Formula	Space group	Case	Functional	Remark	Result
amorphous In-Ga-Zn oxide (In:Ga:Zn = 2:3:1)	-	O atom (bonded to 2 In, 1 Ga and 1 Zn; 2.98 Å from the defect) at an O vacancy holding one H (charge -1; as H on metal; the missing O was bonded to 2 In, 1 Ga and 1 Zn; nearest metals In at 2.1 Å, Zn at 2.1 Å, Ga at 2.3 Å, In at 2.9 Å and Ga at 3.4 Å)	DFT (r2SCAN)	such values missed their lab check; a learned potential made the glass; it may ionize in a larger cell; metals trap two of the electrons, and in HSE06 such forms are almost never as stable as charge +1	quadrupole coupling C_Q of ¹⁷O 5.12 MHz; field-gradient asymmetry η 0.27
amorphous 5:1:6 indium-gallium-zinc oxide	-	H atom (neighbours In at 1.96 Å (which has 5 O), In at 2.01 Å (5 O); nearest O at 2.71 and 2.88 Å) at an O vacancy holding one H (charge +1; as H on metal; the missing O was bonded to 3 In; nearest metals In at 2.1 Å, In at 2.3 Å, In at 2.5 Å, Zn at 3.4 Å and In at 3.5 Å)	LAK on r²SCAN geometries	such values missed their lab check, which had only other elements; a learned potential made the glass	quadrupole coupling C_Q of ²H 0.046 MHz; field-gradient asymmetry η 0.28
clean anatase TiO2(101) surface	-	reaction ZnEt* → Zn* + Et* (further dissociation; following ZnEt2 → ZnEt* + Et*; the grafted Zn is bonded to two O of the surface), cell cross-section 1.16 nm² parallel to the surface	HSE06-D3(BJ)//r²SCAN+rVV10	not checked against measurements	reaction energy 1.25 eV; reaction energy (to the product, at the best site found) 1.20 eV
w-Al0.67Sc0.33N(0001) capacitor (Mo(110) electrodes, shorted, V = 0)	-	8 cation planes thick, ordered alloy with zigzag chains of the rarer cation, bcc Mo strained to fit the film, single domain, with 1/3 F added for each outermost cation at its top interface, at the bottom electrode	TASK on r²SCAN+rVV10 geometries	the same calculation in r2SCAN+rVV10 missed its lab check; an interface reacted; includes any change in the interface's bonding	change in the electron barrier on polarization switching (pointing away from the electrode minus toward it) -0.41 eV
gas-phase conversion of YCl3 to YCl2I via protonolysis by HI with release of HCl	-	-	collision-limit rate theory on CCSD(T)//ωB97X-D3(BJ)	the same calculation in ωB97M-V missed its lab check on rates; no saddle was found, and the real rate may be far lower	log10 of an upper bound on the rate constant in cm³ molecule⁻¹ s⁻¹ (100 °C, high-pressure limit) -10.1; log10 of an upper bound on the rate constant in cm³ molecule⁻¹ s⁻¹ (200 °C, high-pressure limit) -9.9; log10 of an upper bound on the rate constant in cm³ molecule⁻¹ s⁻¹ (300 °C, high-pressure limit) -9.8; log10 of an upper bound on the rate constant in cm³ molecule⁻¹ s⁻¹ (400 °C, high-pressure limit) -9.8
orthorhombic NiSi	Pnma	osmium diffusing by the vacancy mechanism, Ni-site species + V_Ni pair, cell setting b < a < c, chemical-potential range cut off by elemental precipitation or spontaneous vacancies, stability against other compounds not imposed	DFT (r2SCAN)	this method missed its lab check; diffusion in real samples may be far faster	activation energy of diffusion with equilibrium vacancies (Ni-rich) 5.09 eV; activation energy of diffusion with equilibrium vacancies (Si-rich) 4.14 eV
amorphous 2:1:2 indium-gallium-zinc oxide	-	O atom (bonded to 2 In and 1 Zn; 3.54 Å from the defect) at an O vacancy (charge +2; the missing O was bonded to 3 In and 1 Zn; nearest metals Zn at 2.0 Å, In at 2.2 Å, In at 2.6 Å, Zn at 2.8 Å and In at 3.2 Å)	LAK on r²SCAN geometries	such values missed their lab check; a learned potential made the glass	quadrupole coupling C_Q of ¹⁷O 4.31 MHz
tetragonal HfO2:Si,Ce (P42/nmc, 6.25% Si and 6.25% Ce relative to all cations)	-	zero pressure, one Hf28Si2Ce2O64 SQS	HSE06 on r²SCAN+rVV10 geometries	not checked against measurements; the tetragonal cell is distorted, and is tetragonal only on average	calculated band gap (counting any defect levels) 4.0 eV